First-principles data

ScGaN2 (R-3m), (10-10) surface, 4.5 Å film | sX-LDA | E_vac − E_CBM 2.98 eV
CuCdAlS3 (Cm, no. 8), (010)-oriented surface, 3.8 Å film | DFT-r2SCAN | E_vac − E_CBM 3.41 eV
NbS2F2 (P-1, no. 2), nanosheet, 1 layer | rVV10 | E_vac − E_CBM 4.00 eV
Y2CrMnO6 (P21/c), (010) surface, 5.6 Å film | HSEsol (remark: not the ground state) | E_vac − E_CBM 3.03 eV
TlInF3 (I4/mmm, no. 139), (100)-oriented surface, 4.3 Å film | vdW-DF2 | E_vac − E_CBM 3.26 eV
cubic aluminum arsenide, (110)-oriented surface, 12.1 Å film | TPSS | E_vac − E_CBM 4.34 eV [observed: AlAs (F-43m): electron affinity 3.5 eV (approximate value)]
Li4SSe (P4/mmm), (101) surface, 16.7 Å film | vdW-DF2 | E_vac − E_CBM 1.87 eV
Ba2CaMoO6 (C2/m), (010) surface, 5.9 Å film | DFT-r2SCAN (remark: doubtful) | E_vac − E_CBM 2.01 eV
CdI2 (P-3m1), sheet, 1 layer | HISS+SOC | E_vac − E_CBM 3.50 eV
ordered Ga0.6Al0.4As0.4Sb0.6 (I-4m2, no. 119), (100)-oriented surface, 4.2 Å film | DFT-HSE06 (remark: doubtful: the cells may differ in a second way, such as a distortion that only some of them made, so their differences needn't come from the stated change) | E_vac − E_CBM 3.68 eV
Ag2SnSTe2 (Cmc21, no. 36), (100)-oriented surface, 19.9 Å film | DFT-r2SCAN | E_vac − E_CBM 4.66 eV
Cu2CoBr4 (I-42m, no. 121), (101)-oriented surface, 14.8 Å film | r²SCAN+rVV10 | E_vac − E_CBM 4.65 eV
VOF3 (Cmc21), sheet, 2 layers | r²SCAN+D3(BJ) | E_vac − E_CBM 6.82 eV
Y2VAsO8 (I-4m2), (100) surface, 7.1 Å film | EV93 | E_vac − E_CBM 3.24 eV
FeBi2F8 (C2/m, no. 12), (110)-oriented surface, 11.5 Å film | BEEF-vdW | E_vac − E_CBM 4.19 eV
Li2CdSiS4 (I-4, no. 82), (100)-oriented surface, 14.0 Å film | HISS | E_vac − E_CBM 2.51 eV
Ag2Zn2TeO6 (C2/m), (010) surface, 4.6 Å film | r²SCAN+D3(BJ) | E_vac − E_CBM 3.92 eV
Mg2SeI2, neutral Se vacancy in a sheet, 35-atom cell | PBEsol+D3 | E_vac − E_CBM 3.32 eV
ordered PtS0.75Se1.25, nanosheet | DFT-HSE06 (remark: doubtful) | E_vac − E_CBM 4.14 eV
NaAlSe2 (C2/c, no. 15), (010)-oriented surface, 4.4 Å film | HSEsol | E_vac − E_CBM 2.52 eV
RhTeCl, neutral chlorine antisite on the tellurium site (Cl_Te) in a sheet, 36-atom cell | DFT-PBEsol (remark: doubtful) | E_vac − E_CBM 4.46 eV
CaYAuSn (F-43m, no. 216), (110)-oriented surface, 5.2 Å film | DFT-r2SCAN | E_vac − E_CBM 2.96 eV
ordered Cd0.4Hg0.6Te (Imm2, no. 44), (100)-oriented surface, 9.2 Å film | BEEF-vdW | E_vac − E_CBM 4.39 eV
Rb2MgHF3 (Immm), (100) surface, 10.1 Å film | r²SCAN+rVV10 | E_vac − E_CBM 0.44 eV